DFT results

Nb2O5 in non-crystalline form, one N2 molecule, at one cell's bottleneck, in a ring of 6 Nb and 6 O atoms, centred 2.14 Å from the nearest atom of the undisturbed glass, closest contact N to O 2.55 Å by r²SCAN on r²SCAN+rVV10 geometries (remark: not checked against measurements; a learned potential made the glass; bonds of the glass change) -> energy barrier for permeation from the gas phase to the highest saddle point on the most favourable path through the glass 1.03 eV, ETS − E_min for diffusion (TS: highest point of the easiest path through the glass, min: lowest-energy site) 1.18 eV
the reaction SiH2I2* → SiH2I* + I* on Si-terminated TaSi2(10-12) precovered with 7.9 Br per nm², 1.53 nm² cell by harmonic transition-state theory on optB88-vdW//rev-vdW-DF2 (remark: the same calculation in rev-vdW-DF2 missed its lab check on clean surfaces' barriers; the surface itself rearranges; an adsorbed state may be short-lived; it may split as it lands; the layer has a lower arrangement that the search missed; the layer rearranges into a higher form than its reference, and a lower one may exist; may include a further rebuilding of the surface; only an estimate, as no saddle converged) -> decadic logarithm of the forward rate coefficient in s⁻¹ at 200 °C -15.4, decadic logarithm of the forward rate coefficient in s⁻¹ at 300 °C -10.6, decadic logarithm of the forward rate coefficient in s⁻¹ at 400 °C -7.3